Computed values

## hexagonal CoCuSn3 in P6_3mc
MS-PBEl results
remark: doubtful: it includes the strain energy of another functional's geometry
enthalpy of mixing ΔH_mix from the P63/mmc end members Cu2Sn3 and Co2Sn3: -27.26 meV/atom